DFT results

With LDA on r²SCAN+rVV10 geometries, we obtain for a w-Al$_{0.67}$Sc$_{0.33}$N(0001) capacitor (Mo(110) electrodes, shorted, V = 0) (8 cation planes thick, ordered alloy with zigzag chains of the rarer cation, bcc Mo strained to fit the film, single domain, with Ti in place of the metal of the electrode's first plane at its top interface, polarized toward the top interface) (remark: not checked against measurements; an interface reacted) a ΔΦ$_{B}$,n,top relative to the unmodified interface of -0.51 eV.